Calculated properties

ωB97X-D3(BJ) run on product complex of the gas-phase protolysis Hf(N(CH3)2)3Cp + HCOOH → Hf(N(CH3)2)2(HCOO)Cp + HN(CH3)2, S = 0 finished: Hf–N distance (bond broken in the reaction) = 2.54 Å, Hf-N MBO (bond broken on reaction) = 0.29, H–O distance (bond broken in the reaction) = 2.28 Å, H-O MBO (bond broken on reaction) = 0.00, d(Hf–O) for the bond formed by the reaction = 2.28 Å, Mayer bond order of the new Hf–O bond made by the reaction = 0.91